Computed values

| formula | case | theory | remark | Ea (overall, without ZPE) [eV] |
|---|---|---|---|---|
| O diffusion into the W(100) surface | 1.2 O atoms/nm², from its most stable site on the surface to that up to 2.15 Å deep | RPBE on rescaled rev-vdW-DF2 geometries | the same calculation in rev-vdW-DF2 missed its lab check | 4.99 |